First-principles data

Task: estimate the SevenNet-l3i5 (machine-learned potential) result for V4GaSn in P4/mmm.
Answer: bulk modulus 167 GPa

Q: What does r2SCAN give for TaSb2N3 in P4/mmm?
A: The volume is 14.3 Å³ per atom.

Task: estimate the PBEsol result for Na2AlGaS4 in I-42m (remark: without LO-TO splitting).
Answer: top optical phonon 453 cm⁻¹

Task: estimate the r²SCAN+D3(BJ)-ATM result for In4Al4P3As5 in Cm.
Answer: volume 24.2 Å³ per atom

Q: What does r2SCAN give for CdHg3Te4 in P-4m2 (on the lattice of MgHg3Te4)?
A: The lowest optical phonon at the zone centre (negative if imaginary) is 15.85 cm⁻¹.

Q: What does MS-B86bl give for Al5PBi2Sb2 in R3m (remark: doubtful: it includes the strain energy of another functional's geometry)?
A: The energy of formation is -0.11 eV per atom.

Q: What does WC give for zinc-blende aluminum arsenide (+3.6% shear strain between [001] and [110])?
A: The energy relative to the unstrained cell is 4.751 meV/atom and the shear stress is 1.845 GPa.

Task: estimate the r2SCAN result for AcInSe2 in P21/m.
Answer: mean electron mass 0.54 electron masses

Task: estimate the r2SCAN result for SrCaPt2Ge6 in Amm2 (remark: without LO-TO splitting).
Answer: top optical phonon 248 cm⁻¹

Task: estimate the evGW@r²SCAN result for Ga7AlSe8 in P3m1.
Answer: calculated smallest direct gap 2.495 eV

Q: What does rev-vdW-DF2 give for Ga4AlN4As in I-4m2?
A: The volume is 13.3 Å³ per atom.

Q: What does PET-OMAD-S (machine-learned potential) give for Pd4Au in Immm (+1.5% biaxial strain in the (010) plane)?
A: The lowest optical phonon at the zone centre (negative if imaginary) is 70.81 cm⁻¹.

Q: What does r2SCAN give for Ca2MgCdO4 in Cmmm (remark: doubtful)?
A: The hole mass (harmonic mean over directions) is 1.087 m_e.

Task: estimate the Stillinger-Weber (force field) result for Zn2Cd4Te5Se in Cm.
Answer: bulk modulus 48 GPa

Task: estimate the HSE06 result for Ti2Co3NiAl6 in I4mm (at 3 GPa).
Answer: density of states within about 0.4 eV of the Fermi level 0.328 states/eV per atom

Task: estimate the PBEsol result for In4PAs2Sb in R3m (remark: doubtful).
Answer: lattice thermal conductivity along the c axis at 300 K 7.888 W/(m K)